The Ti–Zr complex (Ti_Al–Zr_Al) in wurtzite AlN (P63mc) (charge -1, spin 1/2, about Cs symmetry, nucleus: Al with 4 N at 1.84 to 1.90 Å, 3.27 Å from the atom with the most spin, mean of 2 alike) was studied in r2SCAN on HSE06 geometries (remark: the ground state is unsure), where its quadrupole coupling eQVzz/h of ²⁷Al equals -2.75 MHz and its net spin on the atom (in its Voronoi cell) equals 0.005 electrons.